Calculated properties

With r²SCAN+rVV10//rev-vdW-DF2, we obtain for the reaction Ni(iPr-amd)2(g) + Al(CH3CH(CH2)CH3)3(g) → NiAl(s) + 2 CH3CH(CH3)NC(CH3)NC(CH3)CH3(g) + 3 CH3C(CH2)CH3(g) + 5/2 H2(g) (iPr-amd: N,N'-diisopropylacetamidinate) (remark: this method missed its lab check, putting depositions too far uphill) an electronic reaction energy of 2.05 eV, a reaction free energy with each gas at 1 bar (200 °C) of -2.84 eV, a reaction free energy with each gas at 1 bar (300 °C) of -3.70 eV and a reaction free energy with each gas at 1 bar (400 °C) of -4.56 eV. Calculations on the reactant complex of the gas-phase protolysis Mo(CH3O)Cl4 + CH3OH → Mo(CH3O)2Cl3 + HCl (doublet) with ωB97X-D3(BJ) yield a Mo-Cl distance (bond that the reaction breaks) of 2.34 Å, a Mo-Cl Mayer bond order (bond that the reaction breaks) of 0.96, a H-O distance (bond that the reaction breaks) of 0.97 Å, a H-O Mayer bond order (bond that the reaction breaks) of 0.92, a Mo-O distance (bond that the reaction forms) of 2.22 Å and a Mo-O Mayer bond order (bond that the reaction forms) of 0.39. Calculations on an H atom (neighbours In at 1.88 Å (which has 4 O), In at 1.97 Å (4 O); nearest O at 2.73 and 2.85 Å) at an O vacancy holding one H (charge 0; as H on metal; the missing O was bonded to 3 In; nearest metals In at 2.3 Å, In at 2.3 Å, In at 3.0 Å, Zn at 3.2 Å and Ga at 3.2 Å) in low-density a-InGaZnO4 (ρ = 4.75 g/cm³) with LAK on r²SCAN geometries (remark: a learned potential made the glass; this form is never the stable one in HSE06) yield a net s spin on the atom (in its PAW sphere) of 0.016 electrons. With r²SCAN+rVV10, we obtain for Pt2 on θ-TaN(0001) terminated by a full NH layer in place of the next N (prior to any reaction with the substrate) (remark: this method missed its lab check; rests on an intact structure that is metastable against reacting with the surface; the program warned about an electronic state; the slab's magnetism may be an artefact; an idealized termination) an energy of the heaped or upright form less the flat-lying form of -0.58 eV. Calculations on LiF in #225 (tensile axis ∥ [111], all other σij = 0) with PBEsol (remark: the same calculation in r2SCAN missed its lab check; in r2SCAN an instability sets in before the peak) yield an ideal tensile strength (first peak of the true stress) of 36.1 GPa. Calculations on Bi migration by the vacancy mechanism in V2N in P-31m (on V's site, paired with a vacancy of V) with RPBE on r²SCAN geometries (remark: not checked against measurements; the host rearranges differently round the pair and the lone vacancy) yield a solute-vacancy binding energy (positive if they attract) of 2.81 eV. Calculations on S-on-O substitution near the interface between an amorphous Al2O3 overlayer and a MoS2 monolayer (at a depth of 1.4 Å in amorphous Al2O3 from interface 1, 3-fold coordinated by Al) with r²SCAN+rVV10 (remark: one site in one model; shallow levels aren't counted) yield a stable charge across the gap of monolayer MoS2 of 0.00 e. With harmonic transition-state theory on r²SCAN+rVV10//rev-vdW-DF2, we obtain for the reaction Al(CH3)2Cl* → Al(CH3)2* + Cl* on Al-terminated θ-CuAl2(001) precovered with 2.2 Me-amd per nm² (1.83 nm² cell, Me-amd: N,N'-dimethylacetamidinate) (remark: the same calculation in rev-vdW-DF2 missed its lab check on clean surfaces' barriers; the layer rearranges into a lower form than its reference; the layer has a lower arrangement that the search missed; counts from the reactant's rearranged layer; the top may be too high, as its layer is in a higher form than the reactant's; may be too fast, as any rise to the separated fragments isn't counted) a log10 of the forward rate constant in s⁻¹ (200 °C) of 8.7, a log10 of the forward rate constant in s⁻¹ (300 °C) of 9.5 and a log10 of the forward rate constant in s⁻¹ (400 °C) of 10.0. With HISS, we obtain for a vacancy of Al in rhombohedral LaAlO3 in R-3c (net spin 0 μB at charge -1 and 1 μB at charge -2) (remark: one charge is never the lowest (negative U); this method missed its lab check) a transition level above valence band (-1/-2) of 1.79 eV and a transition level below conduction band (-1/-2) of 4.37 eV. Calculations on technetium at the zirconium position in baddeleyite (ZrO2) (spin state with total moment 1 μB for defect charge -4 and 0 μB for defect charge -5) with DD-r²SCAN (remark: one charge is never the lowest (negative U); such values missed their lab check) yield a relaxation energy (charge -4, from the geometry of charge -5) of 0.85 eV, a Huang Rhys factor (charge -4, from the geometry of charge -5) of 20, an effective phonon energy (charge -4, along the -4/-5 configuration coordinate) of 35 meV, a relaxation energy (charge -5, from the geometry of charge -4) of 0.79 eV, a Huang Rhys factor (charge -5, from the geometry of charge -4) of 18 and an effective phonon energy (charge -5, along the -4/-5 configuration coordinate) of 34 meV. Calculations on GaSb (F-43m) with Be on 3.12% of the Ga sites (5.5×10²⁰ cm⁻³) (periodic array of neutral dopants, at the undoped r2SCAN+rVV10 lattice, no spin-orbit coupling) with LAK on r²SCAN geometries (remark: the same calculation in HSE06 missed its lab check) yield a theoretical change in the band gap (undoped host with as many holes in jellium) of -0.005 eV, a rise of the absorption edge (undoped host with as many holes in jellium) of 0.466 eV, an optical effective mass (undoped host with as many holes in jellium) of 0.326 m_e and a unscreened plasma energy (undoped host with as many holes in jellium) of 1.52 eV. With RPBE ΔSCF on r²SCAN+rVV10 geometries, we obtain for a Si atom (bonded to 3 H and N, and to 2 Co of the surface) of intact adsorbed trisilylamine on pristine Co(0001) (surface coverage 1.19 nm⁻²) (remark: not checked against measurements; at best metastable, as a reacted form is lower) a core-level Si 2p3/2 binding-energy shift (relative to Si bonded to 3 H and N in gaseous SiH3(NSi2H6), after adding the adsorbate-free surface's work function) of -1.86 eV. With DD-PBE0 on HSE06 geometries, we obtain for hafnium at the aluminum position next to an aluminum monovacancy in sapphire (Al2O3) (charge -3, spin 1/2, about C1 symmetry, nucleus: Hf with 6 O at 1.91 to 2.26 Å, part of the defect and with the most spin) (remark: hardly checked against measurements for such a metal; the orbital term is left out, and may be large; the isotropic part lacks core polarization) an isotropic ¹⁷⁷Hf hyperfine coupling a of -132 MHz and an axial ¹⁷⁷Hf hyperfine coupling b (A∥ = a + 2b) of -20.3 MHz. With r2SCAN, we obtain for cadmium at the magnesium position in MgO in #225 (spin state with total moment 1 μB for defect charge +1 and 0 μB for defect charge 0) (remark: one charge would lose its carrier to a band; from an extrapolated curve; such values missed their lab check) a relaxation energy (charge +1, from the geometry of charge 0) of 0.64 eV and a Huang Rhys factor (charge +1, from the geometry of charge 0) of 8.8. Calculations on an O atom (bonded to 1 In and 3 Ga at 1.87 to 2.44 Å) in amorphous indium-gallium oxide (2:1 In:Ga) (quenched structure 7, no defects) with r²SCAN with semicore states (remark: such values missed their lab check; a learned potential made the glass) yield a quadrupole coupling C_Q of ¹⁷O of 2.39 MHz. With HSE06, we obtain for missing N atom near the interface of a HfO2 film on GaN(0001) (1.5 Å inside GaN from its Ga-polar (0001) interface with HfO2 (interface 1), bonded to 4 Ga) (remark: one site in one model) a net spin moment (charge state -2) of 1 μB, a shortest distance across the vacancy, Ga-Ga (charge state -2) of 2.75 Å and a largest Hirshfeld spin of one atom, on Ga (charge state -2) of 0.27 μB. With r²SCAN with half a core hole, we obtain for an O atom (neighbours Zn at 1.91 Å (which has 2 O), Zn at 2.00 Å (4 O), Zn at 2.09 Å (4 O), In at 2.24 Å (6 O); 2.84 Å from the defect) at an O vacancy (charge 0; the missing O was bonded to 1 In and 3 Zn; nearest metals Zn at 1.3 Å, Zn at 1.5 Å, Zn at 2.1 Å, In at 2.6 Å and In at 3.4 Å) in amorphous indium-zinc oxide (1:5 In:Zn) (1 eV smearing, energy calibration from the experimental ZnO peak position) (remark: not checked against measurements; a learned potential made the glass; includes a lasting rearrangement of the glass) a peak cross-section of the O K-edge absorption (1st of 4 peaks) of 1.24 Mb, a peak cross-section of the O K-edge absorption (2nd of 4 peaks) of 1.06 Mb, a peak cross-section of the O K-edge absorption (3rd of 4 peaks) of 0.61 Mb and a peak cross-section of the O K-edge absorption (4th of 4 peaks) of 0.47 Mb. With r²SCAN on HSE06 geometries, we obtain for aluminum at the silicon position next to an oxygen monovacancy in zircon (ZrSiO4) (charge +2, spin 1/2, about C1 symmetry, nucleus: O with 1 Si at 1.62 Å and 2 Zr at 2.18 to 2.28 Å, 2.45 Å from the atom with the most spin) (remark: the sign means little, as η is near 1) a quadrupole coupling eQVzz/h of ¹⁷O of -2.52 MHz. With ωB97M-V//ωB97X-D3(BJ), we obtain for the gas-phase silylation Rh(Me-amd)(CO)2 + Si2H6 → Rh(SiH3)(CO)2 + SiH3N(C(CH3)(NCH3))(CH3) (Me-amd: N,N'-dimethylacetamidinate) a Eckart tunneling factor at the highest transition state (100 °C) of 1, a Eckart tunneling factor at the highest transition state (200 °C) of 1, a Eckart tunneling factor at the highest transition state (300 °C) of 1 and a Eckart tunneling factor at the highest transition state (400 °C) of 1. With LAK on r²SCAN geometries, we obtain for a Zn atom (bonded to 4 O; 3.31 Å from the defect) at an O vacancy with one H 4.4 Å away (charge -1; as H on metal; the missing O was bonded to 3 In; the metals nearest to the vacant site are In at 1.5 Å, In at 2.2 Å, Ga at 2.5 Å, In at 2.7 Å and In at 3.5 Å) in amorphous multicomponent oxide with In, Ga and Zn cations in a mole ratio of 3:1:2 (remark: such values missed their lab check; a learned potential made the glass; it may ionize in a larger cell; metals trap two of the electrons, and in HSE06 such forms are almost never as stable as charge +1; includes a lasting rearrangement of the glass) a quadrupole coupling C_Q of ⁶⁷Zn of -27.9 MHz. With G0W0@ωB97X-D3(BJ)//ωB97X-D3(BJ), we obtain for gaseous Mo(NtBu)H (name: (tert-butylimido)hydridomolybdenum) (remark: not checked against measurements) a binding energy of occupied level 1 (counted from the highest, with levels of like energy grouped) of 7.6 eV, a binding energy of occupied level 2 (counted from the highest, with levels of like energy grouped) of 8.2 eV, a binding energy of occupied level 3 (counted from the highest, with levels of like energy grouped) of 8.6 eV, a binding energy of occupied level 4 (counted from the highest, with levels of like energy grouped) of 9.3 eV, a binding energy of occupied level 5 (counted from the highest, with levels of like energy grouped) of 9.7 eV and a binding energy of occupied level 6 (counted from the highest, with levels of like energy grouped) of 10.0 eV. With r²SCAN-D4//ωB97X-D3(BJ), we obtain for the gas-phase oxidative addition Ru(cod)(CO)2 + CH3OH → RuH(CH3O)(cod)(CO)2 (cod: 1,5-cyclooctadiene) (remark: the same calculation in ωB97M-V missed its lab check on transition metals' reaction enthalpies) a reaction enthalpy at 298 K of -36.3 kJ/mol. Calculations on missing N atom near the interface of a Si3N4 film on GaN(1-100) (depth in GaN = 0.5 Å relative to interface 2, first-shell neighbours 3×Ga, 1×Si) with HSE06 (remark: one site in one model; includes a wider rearrangement of the stack; involves a charge at which the stack's own anions bond to each other; not converged with the cell's size; this method missed its lab check) yield a transition level above valence band of GaN (+3/+1) of 1.38 eV, a transition level below conduction band of GaN (+3/+1) of 1.83 eV, a transition level above valence band of amorphous Si3N4 (+3/+1) of 0.37 eV and a transition level below conduction band of amorphous Si3N4 (+3/+1) of 4.07 eV. Calculations on an O atom (bonded to 1 Ga and 2 Zn at 1.82 to 1.96 Å) in amorphous multicomponent oxide with In, Ga and Zn cations in a mole ratio of 1:2:1 (quenched structure 6, no defects) with LAK on r²SCAN geometries (remark: such values missed their lab check; a learned potential made the glass) yield a quadrupole coupling C_Q of ¹⁷O of 4.29 MHz. Calculations on a Mo vacancy near the interface of amorphous HfO2 on monolayer MoS2 (3.0 Å into the monolayer MoS2 from interface 1, at a site bonded to 6 S) with r²SCAN+rVV10 (remark: one site in one model; a metastable level in HSE06; includes a wider rearrangement of the stack; the carrier is trapped on other atoms nearby; not converged with the cell's size; the same calculation in HSE06 missed its lab check) yield a transition level above valence band of monolayer MoS2 (0/-1) of 1.20 eV. Calculations on substitutional Mn on the Ti site at the coherent (111) twin boundary with the mirror plane on the cation layer in TiN in #225 with RPBE on r²SCAN geometries (remark: not checked against measurements) yield a segregation energy (on the site nearest the fault plane, negative if bound) of 0.060 eV and a segregation energy (on the lowest site near the fault, negative if bound) of -0.007 eV. Calculations on one impact of a neutral 15 eV Ar atom on clean Si(100)-p(2×2) asymmetric-dimer surface after addition of 10.2 Cl/nm² (impact along the surface normal, aimed at 0.1 Å from the centre of the broadest gap between the top-lying atoms, b = 0.29 Å relative to Cl 1.1 Å below the top and b = 0.60 Å relative to Si 3.0 Å below the top, slab at 0 K) with r²SCAN molecular dynamics (remark: not checked against measurements; one trajectory, not a mean) yield a kinetic energy of the reflected Ar of 0.48 eV, a share of its energy that the reflected Ar keeps of 3.2 %, an exit angle of the reflected Ar (from the normal) of 39 degrees and a scattering angle of the reflected Ar (from its incident direction) of 141 degrees. Calculations on one impact of a neutral 25 eV Ar atom on Cl-exchanged α-quartz SiO2(0001) (9.7 geminal silanols per nm², 9.7 OH→Cl exchanges per nm²) (straight down the normal, aimed 1.93 Å off the Cl atom sitting 0.7 Å above the top and 0.54 Å off the O atom sitting 1.4 Å below the top, slab at 0 K, at the point of strongest force on the projectile) with r²SCAN+rVV10 on r²SCAN geometries (remark: not checked against measurements; one trajectory, not a mean) yield a potential energy (relative to the slab at rest and the projectile far away) of 10.57 eV. With PBEsol, we obtain for h-BN-like Zn0.67Mg0.33O with 4.17% Zr and 4.17% compensating vacancies on the cation sublattice, constrained to be planar (0 GPa, Zn28Mg16Zr2O48 quasirandom supercell, single configuration) (remark: not checked against measurements) an energy relative to the wurtzite phase of 23.3 meV per formula unit. Calculations on the splitting of adsorbed HfBr2 into adsorbed HfBr and one bromine adatom on the silicon-terminated (210) face of HfSi (axis lengths b < c < a) with rev-vdW-DF2 (remark: this method missed its lab check) yield an activation barrier from the adsorbed reactant of 1.07 eV. With r2SCAN, we obtain for a Ga atom (neighbours O at 1.81, 1.82, 1.88 and 1.90 Å; nearest metal Zn at 2.78 Å; 4.67 Å from the defect) at an O vacancy holding one H (charge 0; as H on metal; the missing O was bonded to 2 Ga and 1 Zn; nearest metals Zn at 1.7 Å, Ga at 2.1 Å, Ga at 2.1 Å, Ga at 3.4 Å and Zn at 3.4 Å) in amorphous gallium-zinc oxide (1:2 Ga:Zn) (remark: a learned potential made the glass; it may ionize in a larger cell; this form is never the stable one in HSE06) a net s spin on the atom (in its PAW sphere) of 0.002 electrons, a net p spin on the atom (in its PAW sphere) of 0.002 electrons and a net d spin on the atom (in its PAW sphere) of 0.001 electrons. With r2SCAN, we obtain for an O atom (bonded to 2 In and 2 Zn; 3.33 Å from the defect) at interstitial H (charge +1; as a hydroxyl; nearest metals In at 2.5 Å, Zn at 2.5 Å, In at 2.6 Å, In at 2.8 Å and In at 3.0 Å) in amorphous multicomponent oxide with In, Ga and Zn cations in a mole ratio of 4:1:1 (remark: such values missed their lab check; a learned potential made the glass) a quadrupole coupling C_Q of ¹⁷O of 2.87 MHz and a field-gradient asymmetry η of 0.33.